First-principles data

We ran r2SCAN+U on B6 Ba7 Cr1 O18 (space group P-1) (600 K) and found that its size of cubic forces relative to harmonic forces in per cent for classical thermal motion is 22, its percentage of the inverse lifetime of heat-carrying phonons due to four-phonon collisions is 16 and its wave-like tunneling share of κ_L in percent is 54.
We ran DFT-r2SCAN on B6 Ba7 O18 Pt1 (space group R-3) (300 K) and found that its size of cubic forces relative to harmonic forces in per cent for classical thermal motion is 14, its percentage of the inverse lifetime of heat-carrying phonons due to four-phonon collisions is 12 and its wave-like tunneling share of κ_L in percent is 20.
We ran DFT-r2SCAN on Al1 Cr1 La3 S7 (space group P21) (300 K) and found that its size of cubic forces relative to harmonic forces in per cent for classical thermal motion is 18, its percentage of the inverse lifetime of heat-carrying phonons due to four-phonon collisions is 8 and its wave-like tunneling share of κ_L in percent is 30.
We ran r2SCAN+rVV10 on Ga2 Mg1 Te4 (space group R-3m) (600 K) and found that its size of cubic forces relative to harmonic forces in per cent for classical thermal motion is 29, its percentage of the inverse lifetime of heat-carrying phonons due to four-phonon collisions is 25 and its wave-like tunneling share of κ_L in percent is 4.
When BiGeTe3 (space group P-31m) (at 600 K) is calculated with r2SCAN+rVV10, the size of cubic forces relative to harmonic forces in per cent for classical thermal motion is 28, the percentage of the inverse lifetime of heat-carrying phonons due to four-phonon collisions is 15 and the wave-like tunneling share of κ_L in percent is 11.
When Mo1 O4 Sr1 (space group Cmcm) (300 K) is calculated with DFT-r2SCAN, the size of cubic forces relative to harmonic forces in per cent for classical thermal motion is 14, the percentage of the inverse lifetime of heat-carrying phonons due to four-phonon collisions is 14 and the wave-like tunneling share of κ_L in percent is 8.
We ran r2SCAN+U on O3 Sr1 V1 (space group P21/m) (600 K) and found that its size of cubic forces relative to harmonic forces in per cent for classical thermal motion is 23, its percentage of the inverse lifetime of heat-carrying phonons due to four-phonon collisions is 16 and its wave-like tunneling share of κ_L in percent is 19.
We ran DFT-r2SCAN on Ge1 Hf3 O8 (space group P-43m) (600 K) and found that its size of cubic forces relative to harmonic forces in per cent for classical thermal motion is 16, its percentage of the inverse lifetime of heat-carrying phonons due to four-phonon collisions is 10 and its wave-like tunneling share of κ_L in percent is 16.
We ran DFT-r2SCAN on Y2CuAuO4 (space group P-6m2) (at 300 K) and found that its size of cubic forces relative to harmonic forces in per cent for classical thermal motion is 19, its percentage of the inverse lifetime of heat-carrying phonons due to four-phonon collisions is 12 and its wave-like tunneling share of κ_L in percent is 1.
We ran DFT-r2SCAN on Ge2 O4 Sn1 (space group P42/mbc) (600 K) and found that its size of cubic forces relative to harmonic forces in per cent for classical thermal motion is 22, its percentage of the inverse lifetime of heat-carrying phonons due to four-phonon collisions is 11 and its wave-like tunneling share of κ_L in percent is 11.
When Bi1 Ca2 (space group I4/mmm) (600 K) is calculated with r2SCAN+rVV10, the size of cubic forces relative to harmonic forces in per cent for classical thermal motion is 25, the percentage of the inverse lifetime of heat-carrying phonons due to four-phonon collisions is 12 and the wave-like tunneling share of κ_L in percent is 10.
We ran DFT-r2SCAN on 2H-Si (600 K) and found that its size of cubic forces relative to harmonic forces in per cent for classical thermal motion is 19, its percentage of the inverse lifetime of heat-carrying phonons due to four-phonon collisions is 14 and its wave-like tunneling share of κ_L in percent is 0.00.
When BaSr2Sb2 (space group P-3m1) (at 300 K) is calculated with r2SCAN+rVV10, the size of cubic forces relative to harmonic forces in per cent for classical thermal motion is 20, the percentage of the inverse lifetime of heat-carrying phonons due to four-phonon collisions is 7 and the wave-like tunneling share of κ_L in percent is 5.
We ran r2SCAN+rVV10 on Al1 Na1 Te2 (space group I4/mcm) (300 K) and found that its size of cubic forces relative to harmonic forces in per cent for classical thermal motion is 21, its percentage of the inverse lifetime of heat-carrying phonons due to four-phonon collisions is 32 and its wave-like tunneling share of κ_L in percent is 14.
We ran DFT-r2SCAN on TmPS (space group Pnma) (at 300 K) and found that its size of cubic forces relative to harmonic forces in per cent for classical thermal motion is 16, its percentage of the inverse lifetime of heat-carrying phonons due to four-phonon collisions is 6 and its wave-like tunneling share of κ_L in percent is 3.
We ran DFT-r2SCAN on Ag2 Be1 S4 Sn1 (space group I-42m) (300 K) and found that its size of cubic forces relative to harmonic forces in per cent for classical thermal motion is 20, its percentage of the inverse lifetime of heat-carrying phonons due to four-phonon collisions is 27 and its wave-like tunneling share of κ_L in percent is 15.
We ran DFT-r2SCAN on La2 Li1 O6 Ta1 (space group P21/c) (300 K) and found that its size of cubic forces relative to harmonic forces in per cent for classical thermal motion is 15, its percentage of the inverse lifetime of heat-carrying phonons due to four-phonon collisions is 8 and its wave-like tunneling share of κ_L in percent is 23.
We ran DFT-r2SCAN on β-PbO2 (space group P42/mnm) (600 K) and found that its size of cubic forces relative to harmonic forces in per cent for classical thermal motion is 23, its percentage of the inverse lifetime of heat-carrying phonons due to four-phonon collisions is 19 and its wave-like tunneling share of κ_L in percent is 6.
We ran r2SCAN+U on Cr1 Mg2 O8 V3 (space group R-3) (300 K) and found that its size of cubic forces relative to harmonic forces in per cent for classical thermal motion is 15, its percentage of the inverse lifetime of heat-carrying phonons due to four-phonon collisions is 2 and its wave-like tunneling share of κ_L in percent is 1.
We ran r2SCAN+rVV10 on Al2 Ca1 Se4 (space group Cccm) (300 K) and found that its size of cubic forces relative to harmonic forces in per cent for classical thermal motion is 16, its percentage of the inverse lifetime of heat-carrying phonons due to four-phonon collisions is 10 and its wave-like tunneling share of κ_L in percent is 7.
When BaMn2AsP (space group I4mm) (at 600 K) is calculated with DFT-r2SCAN, the size of cubic forces relative to harmonic forces in per cent for classical thermal motion is 28, the percentage of the inverse lifetime of heat-carrying phonons due to four-phonon collisions is 21 and the wave-like tunneling share of κ_L in percent is 5.
When Sc2AlMoO6 (space group R3) (at 300 K) is calculated with r2SCAN+U, the size of cubic forces relative to harmonic forces in per cent for classical thermal motion is 14, the percentage of the inverse lifetime of heat-carrying phonons due to four-phonon collisions is 2 and the wave-like tunneling share of κ_L in percent is 2.
When Ag1 Cu1 O4 Sc2 (space group P-6m2) (300 K) is calculated with DFT-r2SCAN, the size of cubic forces relative to harmonic forces in per cent for classical thermal motion is 18, the percentage of the inverse lifetime of heat-carrying phonons due to four-phonon collisions is 13 and the wave-like tunneling share of κ_L in percent is 1.
When Cu1 K1 Np1 S3 (space group Cmcm) (300 K) is calculated with DFT-r2SCAN, the size of cubic forces relative to harmonic forces in per cent for classical thermal motion is 22, the percentage of the inverse lifetime of heat-carrying phonons due to four-phonon collisions is 17 and the wave-like tunneling share of κ_L in percent is 4.
When Ba1 Sn1 Sr1 (space group Pnma) (600 K) is calculated with DFT-r2SCAN, the size of cubic forces relative to harmonic forces in per cent for classical thermal motion is 28, the percentage of the inverse lifetime of heat-carrying phonons due to four-phonon collisions is 17 and the wave-like tunneling share of κ_L in percent is 23.
We ran DFT-r2SCAN on pyrochlore Nd2Pt2O7 (600 K) and found that its size of cubic forces relative to harmonic forces in per cent for classical thermal motion is 18, its percentage of the inverse lifetime of heat-carrying phonons due to four-phonon collisions is 10 and its wave-like tunneling share of κ_L in percent is 8.
When BiGaAlSe4 (space group P4/nnc) (at 600 K) is calculated with r2SCAN+rVV10, the size of cubic forces relative to harmonic forces in per cent for classical thermal motion is 24, the percentage of the inverse lifetime of heat-carrying phonons due to four-phonon collisions is 12 and the wave-like tunneling share of κ_L in percent is 9.
When La2 O6 Pd1 Zn1 (space group P21/c) (600 K) is calculated with DFT-r2SCAN, the size of cubic forces relative to harmonic forces in per cent for classical thermal motion is 23, the percentage of the inverse lifetime of heat-carrying phonons due to four-phonon collisions is 11 and the wave-like tunneling share of κ_L in percent is 27.
When La3BeScS7 (space group P63) (at 300 K) is calculated with DFT-r2SCAN, the size of cubic forces relative to harmonic forces in per cent for classical thermal motion is 17, the percentage of the inverse lifetime of heat-carrying phonons due to four-phonon collisions is 4 and the wave-like tunneling share of κ_L in percent is 13.
We ran r2SCAN+rVV10 on Rb3TaS4 (space group Pnma) (at 300 K) and found that its size of cubic forces relative to harmonic forces in per cent for classical thermal motion is 20, its percentage of the inverse lifetime of heat-carrying phonons due to four-phonon collisions is 25 and its wave-like tunneling share of κ_L in percent is 49.
We ran DFT-r2SCAN on O6 W1 Y2 (space group P212121) (300 K) and found that its size of cubic forces relative to harmonic forces in per cent for classical thermal motion is 14, its percentage of the inverse lifetime of heat-carrying phonons due to four-phonon collisions is 4 and its wave-like tunneling share of κ_L in percent is 13.
We ran DFT-r2SCAN on PdCrTiO6 (space group P42nm) (at 600 K) and found that its size of cubic forces relative to harmonic forces in per cent for classical thermal motion is 19, its percentage of the inverse lifetime of heat-carrying phonons due to four-phonon collisions is 19 and its wave-like tunneling share of κ_L in percent is 34.